Calculated properties

AlZnAuSc, slab cut parallel to the (110) plane, about 9 Å thick, with Li for the outermost Zn by HSE06 hybrid DFT → calculated E<sub>g</sub> 0.00 eV
AgPt<sub>2</sub>Sc<sub>4</sub>(10-11) surface (R-3m), 11.8 Å film by DFT (PBEsol) → calculated E<sub>g</sub> 0.00 eV